Calculated properties

TaAsBr, sheet by PBEsol (remark: doubtful) => density of states within about 0.4 eV of the Fermi level 0.688 states/eV per atom
In4S4TeSe (P1) by SCAN => energy of mixing from In2S2Se and In2S2Te in the C2 structure 2.448 meV/atom
HfZrSeO5, nanosheet by PBE => mean distance to the nearest neighbour 1.944 Å, height between the outermost atoms 5.205 Å, lattice constant a 3.312 Å, lattice constant b 4.086 Å, mean distance from O to its nearest neighbour 1.857 Å
FeNiCu (P3m1) by PBEsol => density of states within about 0.4 eV of the Fermi level 0.855 states/eV per atom, spin polarisation near the Fermi level -41.54 %, largest spin moment on one atom 2.407 μB